Calculated properties

| crystal | space group | case | theory | remark | result |
|---|---|---|---|---|---|
| α-Al₂O₃ | R3̄c | Y at the Al position paired with Si at the Al position, charge 0, spin 1/2, about C3 symmetry, nucleus: O with 2 Al at 1.77 to 1.79 Å and 1 Y at 2.17 Å, 2.35 Å from the atom with the most spin, mean of 3 alike | HSE06 hybrid DFT | this charge is never the stable one | Fermi contact hyperfine coupling a_iso of ¹⁷O -82.7 MHz; anisotropic ¹⁷O hyperfine coupling constant b (A∥ = a + 2b) -15.6 MHz; ¹⁷O CQ -3.15 MHz; asymmetry parameter η 0.78; spin-up minus spin-down electron count in the atom's Voronoi cell 0.106 electrons; s-projected spin magnetization within the atom's PAW sphere 0.009 electrons |
| o-HfO₂ | Pca2₁ | Sc at the Hf position paired with Mg at the Hf position, charge 0, spin 1/2, about C1 symmetry, nucleus: O with 3 Hf at 2.05 to 2.26 Å, 2.48 Å from the atom with the most spin | DD-PBE0 on HSE06 geometries | a lower, rearranged state exists; the electron may be partly the host's own | Fermi contact hyperfine coupling a_iso of ¹⁷O -23.0 MHz; anisotropic ¹⁷O hyperfine coupling constant b (A∥ = a + 2b) -23.3 MHz; spin-up minus spin-down electron count in the atom's Voronoi cell 0.137 electrons |
| B1 MgO | - | vacant Mg site paired with Sc at the Mg position, charge 0, spin 1/2, about Cs symmetry, nucleus: O with 5 Mg at 2.00 to 2.06 Å, 3.06 Å from the atom with the most spin | r2SCAN on HSE06 geometries | HSE06, which gave the structure, may spread the hole too far; in a test radical the isotropic part was over 25% off the all-electron value | Fermi contact hyperfine coupling a_iso of ¹⁷O -6.32 MHz; anisotropic ¹⁷O hyperfine coupling constant b (A∥ = a + 2b) -9.42 MHz |
| alpha-quartz SiO2 | P3221 | P on Si's site next to Zr on Si's site, charge 0, spin 1/2, about C1 symmetry, nucleus: O with 1 Si at 1.63 Å, 1 P at 1.73 Å and 1 Zr at 2.76 Å, 1.73 Å from the atom with the most spin | r2SCAN on HSE06 geometries | this charge is never the stable one; in a test radical the isotropic part was over 25% off the all-electron value | Fermi contact hyperfine coupling a_iso of ¹⁷O -158 MHz; anisotropic ¹⁷O hyperfine coupling constant b (A∥ = a + 2b) -28.0 MHz |
| baddeleyite (ZrO₂) | - | H interstitial paired with Y at the Zr position, charge +1, spin 1/2, about C1 symmetry, nucleus: O with 2 Zr at 2.03 to 2.10 Å and 1 Y at 2.16 Å, 2.74 Å from the atom with the most spin | DD-PBE0 on HSE06 geometries | a lower, rearranged state exists | Fermi contact hyperfine coupling a_iso of ¹⁷O -2.21 MHz; anisotropic ¹⁷O hyperfine coupling constant b (A∥ = a + 2b) -2.57 MHz; spin-up minus spin-down electron count in the atom's Voronoi cell 0.013 electrons |